First-principles data

We ran MS-PBEl on rhombohedral BaCa6 (space group R-3) (remark: doubtful: it includes the strain energy of another functional's geometry) and found that its formation energy is 0.07 eV/atom.
We ran PET-MAD-S 1.6 (machine-learned potential) on orthorhombic La6Sc3CoPt5 (space group Cmmm) (two dopants in close proximity) and found that its interaction energy of the pair (negative for attraction) is 0.010 eV.
We ran optB88-vdW on a two-dimensional structure of monoclinic TaWS3Te (space group Cm) (1-layer slab) and found that its cleavage energy is 0.46 J/m2.
We ran HSE06 hybrid DFT on hexagonal YPdAs (11-20) (space group P6_3mc) (8.6 Å thick) and found that its calculated smallest direct gap is 0.802 eV.